DFT results

r2SCAN meta-GGA gives BaSr₂Fe₂SnO₉ (P3̄m1, trigonal) a formation enthalpy of -2.3 eV/atom. r2SCAN+D3(BJ) predicts that antiperovskite Ba₃SnO has a formation enthalpy of -1.7 eV/atom.